DFT results

We ran RPA@r2SCAN on CuAgSb$_{2}$ [Pm] (remark: doubtful: it includes the strain energy of another functional's geometry) and found that its energy of mixing from AgSb and CuSb in the Cmcm structure is 27.60 meV/atom.
When Cu$_{3}$AgSb$_{4}$ [Cm] is calculated with HSE06 (remark: doubtful: it includes the strain energy of another functional's geometry), the energy of mixing from AgSb and CuSb in the Cmcm structure is 18.00 meV/atom.